Computed values

Crystal	Space group	Functional	Remark	Result
ScMn2Sn2	I4/mmm	MACE-MPA-0 (machine-learned potential)	not the ground state	softest optical mode frequency at q = 0 (negative if unstable) 29.40 1/cm
MnCoPdAu6	Cm	DFT (LDA)	-	computed band gap Eg 0.0 eV